DFT (r2SCAN) run on CaZn2As2 in P-3m1, (10-12) surface, ending in As over Zn, from the bulk band edges finished: electron affinity (EA) = 3.59 eV
r²SCAN with HSE06 band edges run on Y2(CN2)3 in R-3c, Zr on Y's site, in equilibrium with the phases into which the crystal would decompose finished: defect formation energy E^f for a mid-gap Fermi level = 1.40 eV
r²SCAN+rVV10 with HSE06 band edges run on CsRbPtH2 in R3m, platinum-site vacancy, in the growth that favours it most finished: formation energy at the VBM for charge state +2 = -1.55 eV, formation energy at the VBM for charge state +1 = -0.49 eV, formation energy at the VBM for charge state 0 = 0.86 eV
hybrid DFT (HSE06) run on monoclinic HfO2, substitutional lanthanum impurity at the hafnium site neighboring a substitutional fluorine impurity at the oxygen site finished: pair binding energy (positive = bound) for F_O[+] + La_Hf[0] ⇌ (F_O-La_Hf)[+] = 0.32 eV, pair binding energy (positive = bound) for F_O[+] + La_Hf[-] ⇌ (F_O-La_Hf)[0] = 0.54 eV, pair binding energy (positive = bound) for F_O[-] + La_Hf[-] ⇌ (F_O-La_Hf)[2-] = 0.58 eV
r²SCAN with HSE06 band edges run on Li8N2Te in I4_1md, substitutional europium impurity at the lithium site, site 8b at 0 0.15 0.18 finished: zero-phonon line for electron capture in charge state +2 = 2.45 eV, Franck-Condon shift d_FC for capture of an electron by a center of charge +2 = 0.42 eV, avg. phonon energy (e⁻ capture at q = +2) = 63 meV, Huang–Rhys factor (lower bound) for electron capture in the +2 charge state = 6.8, classical energy barrier to non-radiative electron capture by the defect in charge state +2 = 2.43 eV, free-to-bound emission peak (radiative electron capture, initial q = +2) = 2.03 eV
hybrid DFT (HSE06) run on alpha-V2O5 in Pmmn, lithium interstitial (remark: further charges may be stable) finished: (0/+) level relative to the valence band maximum = 2.69 eV, (0/+) level's depth below the conduction band minimum = 0.58 eV
DFT (r2SCAN) run on La5RuPb3 in P63/mcm, (11-20) surface, ending in La over 2 Pb finished: work function = 3.59 eV
r²SCAN+rVV10 run on Ba2MgGa in R3m finished: magnetic moment per atom = 0.00 Bohr magnetons per atom